DFT results

Formula & Space group & Method & Electron effective mass along [001] [m₀] & b-axis electron effective mass [m₀] & m$_e$* along a [m₀] \\
\hline
CsRbAs$_2$P & Fmmm & r²SCAN+rVV10 & 0.40 & 0.89 & 0.96 \\